DFT results

trigonal MoWS3Se in P3m1, trigonal by DFT-LDA -> formation energy -0.95 eV/atom
hexagonal SnAgSc in P-62m, hexagonal by rSCAN (remark: doubtful: it includes the strain energy of another functional's geometry) -> formation energy -0.50 eV/atom
tetragonal Ni2YP2 in I4/mmm, tetragonal by PET-OMat-S (machine-learned potential) -> formation energy -1.03 eV/atom
tetragonal Ni5PtCo2 in P4/mmm, tetragonal by SevenNet-l3i5 (machine-learned potential) -> formation energy -0.02 eV/atom
orthorhombic BC2O in P2221, orthorhombic by MACE-MPA-0 (machine-learned potential) (remark: doubtful: it relaxed to a cell whose proportions differ from the given one's by over 8%) -> formation energy 0.02 eV/atom
monoclinic InSbS3 in C2/m, monoclinic by PBEsol+D3(BJ) (remark: doubtful: it includes the strain energy of another functional's geometry) -> formation energy -0.53 eV/atom
Cd3CSe in Pmmm by SevenNet-l3i5 (machine-learned potential) -> formation energy 0.42 eV/atom
MoO3 in Cmcm by DFT-LDA -> formation energy -2.07 eV/atom [lab value: MoO3 (Pnma): formation enthalpy -180 kcal/mol]
Co2Si in Fm-3m by PET-OMat-S (machine-learned potential) -> formation energy -0.22 eV/atom [lab value: Co2Si (Pnma): formation enthalpy -27.6 kcal/mol, or -0.399 eV/atom (298 K, listed as formation energy)]
Sr3HfSnO7 in I4mm by GGA-PBEsol -> formation energy -2.90 eV/atom
rhombohedral LiSbO2 in R-3m, rhombohedral by DFT-LDA -> formation energy -1.54 eV/atom
HfMoN2 in P-6m2 by GGA-PBE (remark: doubtful: it includes the strain energy of another functional's geometry) -> formation energy -0.86 eV/atom
monoclinic Sc2Sb2SeTe5 in Cm, monoclinic by GGA-PBEsol -> formation energy -0.68 eV/atom
trigonal Mn2CaTe3 in P-3m1, trigonal by PET-OMat-S (machine-learned potential) (remark: not the ground state) -> formation energy -0.56 eV/atom
rhombohedral InSbNi2O6 in R3, rhombohedral by PBE+U -> formation energy -1.69 eV/atom
tetragonal SrBaCl4 in P4/mmm, tetragonal by TPSS -> formation energy -2.59 eV/atom
monoclinic Mg5PbS2Se4 in Cm, monoclinic by MACE-MPA-0 (machine-learned potential) -> formation energy -1.13 eV/atom
Ta2Nb3N5 in C2/m by DFT-LDA (remark: doubtful: it includes the strain energy of another functional's geometry) -> formation energy -1.60 eV/atom
stishovite (SiO2) in P42/mnm by PBE+D3(BJ) -> formation energy -2.65 eV/atom [lab value: formation enthalpy -874.4 kJ/mol, or -3.0207 eV/atom (stishovite, 298 K)]
trigonal Zr2S3Te in P3m1, trigonal by PET-MAD-S 1.6 (machine-learned potential) (remark: doubtful: it includes the strain energy of another functional's geometry) -> formation energy -1.46 eV/atom
monoclinic Cu2BaAs2 in C2/m, monoclinic by GGA-PBE -> formation energy -0.52 eV/atom
orthorhombic AsNbO4 in Cmmm, orthorhombic by GGA-PBE (remark: doubtful: it includes the strain energy of another functional's geometry) -> formation energy -1.85 eV/atom
trigonal Ni2RuSi6 in P-3m1, trigonal by r²SCAN -> formation energy -0.35 eV/atom
trigonal WSiC2 in P3m1, trigonal by GGA-PBEsol -> formation energy 0.24 eV/atom